According to r2SCAN, the 99Ru Mössbauer spectrum of YMg4Ru (space group Cmmm) has a Ru isomer shift δ (vs. Ru metal) of -0.16 mm/s, a Ru quadrupole coupling constant of 0.24 mm/s, an electric field gradient (EFG) V_zz at ruthenium nuclei of 3.12 ×10²¹ V/m² and an EFG asymmetry parameter η at the Ru site of 0.92.
According to r2SCAN, Mg2 Pt3 Sb1 (space group R-3m) has a Pt 5d contribution to N(E_F) in states per eV per Pt atom of 0.24, a Sb 5s contribution to N(E_F) in states per eV per Sb atom of 0.099 and a Sb 5p contribution to N(E_F) in states per eV per Sb atom of 0.37.
At the r²SCAN+rVV10 level, Bi3 Sn1 (space group Pmmn) shows a 450 nm reflectance of 83 %, a 550 nm reflectance of 82 %, a 633 nm reflectance of 80 % and a 650 nm reflectance of 80 %.
According to r2SCAN, Cs1 F2 O2 P1 (space group Pnma) has a closest P–O contact distance of 1.48 Å, a closest P–F contact distance of 1.58 Å and a closest Cs–O contact distance of 3.08 Å.
At the r2SCAN level, ZrZn12 (space group I4/mmm) shows a bulk modulus K of 107 GPa.
At the r2SCAN level, Co3 Fe1 Mo2 (space group P6_3/mmc) shows a mean atomic volume of 12.4 Å^3/atom.
According to r2SCAN, Ni8 Rh1 Se8 (space group Fm-3m) has a bulk modulus K of 106 GPa.
At the r²SCAN+U level, B5 Ce1 O10 Zn1 (space group P2_1/c) shows an occupation n_5d per Ce atom of 1.1, a band center ε_5d − E_VBM of occupied Ce states of -5.45 eV, an occupation n_4f per Ce atom of 1.2, a band center ε_4f − E_VBM of occupied Ce states of -0.28 eV, an occupation n_3d per Zn atom of 10 and a band center ε_3d − E_VBM of occupied Zn states of -6.57 eV.